Computed values

| Crystal | Case | Functional | Remark | +2/0 CTL referenced to the VBM of amorphous Hf$_{0.5}$Zr$_{0.5}$O$_2$ [eV] |
|---|---|---|---|---|
| an O vacancy near the interface of amorphous Hf0.5Zr0.5O2 on amorphous SiO2 | 0.3 Å into the amorphous Hf0.5Zr0.5O2 from interface 1, at a site bonded to 1 Si + 1 Zr | DFT (r2SCAN) | one site in one model; a lower structure may be missing; the same calculation in HSE06 missed its lab check | 2.49 |